MgVO₃ (space group #63), +2.4% biaxial strain parallel to (100), zero out-of-plane strain
functional: HSE06
average nearest-neighbor distance ⟨d_NN⟩: 1.845 Å
d_min(O–first shell): 1.648 Å
maximum first-shell bond length around oxygen: 2.083 Å

Sr₃Sb₂O₄Te₂ (space group #166)
functional: MACE-MPA-0+D3(BJ) (machine-learned potential)
volume per atom: 21.0 Å³/atom